{"formula": "amorphous Zn2SiO4 network", "case": "reaction Si-O + HF → Si-F + H-O of one molecule with one Si-O bond, at one 1.64 Å bond picked for a low transition state, with the attacked Si bonded to 4 O, and the leaving O to 1 Si and 2 Zn at angles of 108° and 125° to the bond", "xc": "rev-vdW-DF2 on r2SCAN+rVV10 geometries", "remark": "the same calculation in r2SCAN+rVV10 missed its lab check on reaction energies; a learned potential made the glass; other bonds change too; the search is unsure in glasses with a metal; includes a lasting rearrangement of the glass", "reaction energy (from the free gas and the empty glass, negative if favourable) [eV]": -0.31}
{"formula": "Si(001)-(2×1) with no spectator adsorbates around the reaction site", "case": "reaction BH2* → BH* + H* (decomposition of an adsorbed fragment; the group's H moves to a surface Si atom that is three or more bonds from its site, and its B atom bonds to a surface Si atom that is two bonds from its site) at neighbouring atoms of two dimers in one row (Si-BH2 and Si-H), 2.36 nm² cell", "xc": "RPBE//r2SCAN+rVV10", "remark": "not checked against measurements; a state with two lone dangling bonds may have a lower, spin-polarized form; the reference surface isn't in its lowest form; the surface rearranged as it relaxed", "reaction energy [eV]": -0.62}
{"formula": "methylated amorphous SiO2 with 2.8 Si-CH3/nm² and 1.4 OH/nm² (model of SiOCH)", "case": "reaction O-H* + SiH3(nBu) → O-SiH2(nBu)* + H2 (SiH3(nBu) = butylsilane), 1.45 nm² cell", "xc": "HSE06-D3(BJ)//r2SCAN+rVV10", "remark": "not checked against measurements; one patch of a glass that a learned potential made; the slab may have a lower form", "reaction energy (from the separated reactants to the adsorbed products) [eV]": -1.42, "reaction energy (from the separated reactants to the separated products) [eV]": -1.35, "desorption energy of the gaseous product [eV]": 0.07}
{"formula": "the reaction Al(N(CH3)2)2(iPr-amd)* → Al(N(CH3)2)2* + iPr-amd* on Al/Co-terminated CoAl(110)", "case": "iPr-amd: N,N'-diisopropylacetamidinate", "xc": "optB88-vdW//rev-vdW-DF2", "remark": "this method puts whole depositions too far uphill", "reaction energy (each species adsorbed separately) [eV]": -0.33}
{"formula": "amorphous Si3N4 with 4.3 NH2 and 4.3 NH per nm²", "case": "reaction N-H* + Hf(NMe2)4 → N-Hf(NMe2)3* + HNMe2 (Hf(NMe2)4 = tetrakis(dimethylamido)hafnium) at a full inhibitor layer of butanoic acid (bound by nPrCOOH + NH2* → C4H7O2* + NH3; 4.3 per nm²), less one molecule per cell,, 1.16 nm² cell", "xc": "HSE06-D3(BJ)//r2SCAN+rVV10", "remark": "not checked against measurements; its edge-sharing tetrahedra may be unusually reactive; one patch of a glass that a learned potential made; the slab has a lower form", "reaction energy (from the separated reactants to the adsorbed products) [eV]": 1.31}
{"formula": "pristine NiSi(010) in the Pnma setting, where b is the smallest lattice parameter", "case": "reaction MoCl5 → MoCl4* + Cl* at a full inhibitor layer of aniline (bound by aniline → C6H6N* + H*; 2.7 per nm²), less one molecule per cell,, 1.13 nm² cell", "xc": "rev-vdW-DF2//r2SCAN+rVV10", "remark": "not checked against measurements; other bonds change too; the slab has a lower form", "reaction energy (from the separated reactants to the adsorbed products) [eV]": -3.17}
{"formula": "amorphous SiBCN network in which 8% of the atoms are hydrogen (simulation cell Si28B24N54C8H10)", "case": "reaction B-C + HF → B-F + H-C of one molecule with one B-C bond, at one 1.64 Å bond picked for a low product, with the attacked B bonded to 1 N and 2 C, and the leaving C to 2 B and 2 Si at angles of 91°, 117° and 121° to the bond", "xc": "r2SCAN on r2SCAN+rVV10 geometries", "remark": "the same calculation in r2SCAN+rVV10 missed its lab check on reaction energies; the glass is a bond-switching model; this glass's gap and easiest reactions may be those of defects; the molecule splits at another bond first", "reaction energy (from the free gas and the empty glass, negative if favourable) [eV]": -2.24}
{"formula": "borosilicate glass with four B to 15 Si (modelled as Si30B8O72)", "case": "reaction B-O + HF → B-F + H-O of one molecule with one B-O bond, at one 1.36 Å bond picked as typical, with the attacked B bonded to 3 O, and the leaving O to 1 B and 1 Si at an angle of 125° to the bond", "xc": "r2SCAN on r2SCAN+rVV10 geometries", "remark": "the same calculation in r2SCAN+rVV10 missed its lab check on reaction energies; the glass is a bond-switching model; the attacked bond doesn't fully break", "reaction energy (from the free gas and the empty glass, negative if favourable) [eV]": -0.34}